First-principles data

YScN₂ (space group #160), neutral nitrogen self-interstitial, 48-atom cell, from the pure elements | DFT (r2SCAN) | E_f 2.7 eV
PdNi₂InSb (space group #156), neutral nickel-on-palladium antisite defect, 30-atom cell, from the pure elements | hybrid DFT (HSE06) (remark: doubtful: it includes the strain energy of another functional's geometry) | E_f 0.9 eV
Ta₃Pd₂ (space group #139), neutral palladium vacancy, 25-atom cell, Pd-rich | DFT-PBEsol | E_f 2.4 eV
Yb₄Bi₃ (space group #220), neutral carbon interstitial, 28-atom cell, Yb-rich | DFT-PBEsol | E_f 2.9 eV